crystal & space group & case & method & remark & result \\
\hline
GaN & - & interstitial oxygen (O$_{i}$), spin-polarized, total moment 1 μB at charge state +1 and 0 μB at charge state 0 & r2SCAN & the same atoms are lower as another defect; such energies were too low in their lab check & vertical emission energy for recombination of a conduction band electron with the defect in charge state +1 0.86 eV; vertical absorption energy for exciting a valence band electron to the defect at charge +1 1.51 eV \\
baddeleyite-type HfO$_2$ & - & arsenic-for-hafnium substitution (As$_{Hf}$), spin-polarized, total moment 1 μB at charge state -4 and 0 μB at charge state -5 & DD-r2SCAN & it has rearranged away from the named sites; one charge is never the lowest (negative U); such values missed their lab check & vertical emission energy for recombination of a conduction band electron with the defect in charge state -4 0.58 eV; vertical photoionisation energy for electron release from charge state -5 2.37 eV \\
β-Si$_3$N$_4$ & - & interstitial rhodium (Rh$_{i}$), spin-polarized, total moment 1 μB at charge state -2 and 0 μB at charge state -3 & DD-r2SCAN & one charge is never the lowest (negative U); the same atoms are lower as another defect; such values missed their lab check & vertical emission energy for recombination of a conduction band electron with the defect in charge state -2 0.48 eV; vertical photoionisation energy for electron release from charge state -3 2.89 eV; photon energy of vertical emission on hole capture at charge -3, if radiative 4.06 eV; vertical absorption energy for exciting a valence band electron to the defect at charge -2 6.48 eV \\
alpha-quartz SiO2 & P3221 & vacancy of Si, net spin 1 μB at charge -1 and 0 μB at charge -2, in a metastable form at charge -2 & HSE06 & one charge is never the lowest (negative U); such energies were too low in their lab check & vertical emission energy for recombination of a conduction band electron with the defect in charge state -1 2.01 eV; vertical photoionisation energy for electron release from charge state -2 4.81 eV; photon energy of vertical emission on hole capture at charge -2, if radiative 3.01 eV; vertical absorption energy for exciting a valence band electron to the defect at charge -1 5.81 eV \\
cubic In$_2$O$_3$ & - & indium vacancy (V$_{In}$), In site, CN = 6 (O), d$_{avg}$ = 2.19 Å, M = 1 μB (q = 0), 0 μB (q = -1) & DD-r2SCAN & one charge is never the lowest (negative U); the host also self-traps holes; such values missed their lab check & photon energy of vertical emission on hole capture at charge -1, if radiative 1.09 eV \\
4H-SiC & - & platinum-for-silicon substitution (Pt$_{Si}$), Si(h) site, total magnetization 3 μ_B (q = -1) and 2 μ_B (q = -2) & HISS & such values missed their lab check & vertical emission energy for recombination of a conduction band electron with the defect in charge state -1 0.40 eV; vertical photoionisation energy for electron release from charge state -2 0.97 eV; photon energy of vertical emission on hole capture at charge -2, if radiative 2.72 eV; vertical absorption energy for exciting a valence band electron to the defect at charge -1 3.28 eV \\
diamond cubic Si & Fd-3m & interstitial H, net spin 1 μB at charge 0 and 0 μB at charge -1, in a metastable form at charge 0 & r2SCAN & one charge is never the lowest (negative U); such energies were too low in their lab check & vertical emission energy for recombination of a conduction band electron with the defect in charge state 0 0.35 eV; vertical photoionisation energy for electron release from charge state -1 0.60 eV; photon energy of vertical emission on hole capture at charge -1, if radiative 0.17 eV; vertical absorption energy for exciting a valence band electron to the defect at charge 0 0.43 eV \\
alpha-Al$_2$O$_3$ & - & bromine-for-oxygen substitution (Br$_{O}$), total magnetization (μB): 1 for q = +2, 0 for q = +1, metastable minimum for q = +2 & HISS & one charge is never the lowest (negative U); such values missed their lab check & vertical emission energy for recombination of a conduction band electron with the defect in charge state +2 6.25 eV; vertical absorption energy for exciting a valence band electron to the defect at charge +2 3.19 eV \\
monoclinic Ga$_2$O$_3$ & - & carbon-for-oxygen substitution (C$_{O}$), O site, CN = 4 (Ga), d$_{avg}$ = 2.01 Å, M = 1 μB (q = -1), 0 μB (q = -2), metastable at q = -1 & HISS & the host also self-traps holes; such values missed their lab check & photon energy of vertical emission on hole capture at charge -2, if radiative 2.82 eV; vertical absorption energy for exciting a valence band electron to the defect at charge -1 5.29 eV \\
AlN & - & nitrogen-on-aluminum antisite (N$_{Al}$), total magnetization (μB): 0 for q = 0, 1 for q = -1, metastable minimum for q = -1 & HISS & a lower electronic state was found; such values missed their lab check & vertical emission energy for recombination of a conduction band electron with the defect in charge state 0 0.27 eV; vertical photoionisation energy for electron release from charge state -1 4.83 eV; photon energy of vertical emission on hole capture at charge -1, if radiative 1.79 eV; vertical absorption energy for exciting a valence band electron to the defect at charge 0 6.34 eV \\
InGaZnO4 & P2/m & interstitial H next to interstitial O, with its cations ordered, net spin 1 μB at charge +2 and 0 μB at charge +1, in a metastable form at charge +1 & r2SCAN & the pair isn't bound at some charges; one charge would lose its carrier to a band; such energies were too low in their lab check & vertical emission energy for recombination of a conduction band electron with the defect in charge state +2 0.98 eV; vertical absorption energy for exciting a valence band electron to the defect at charge +2 0.81 eV \\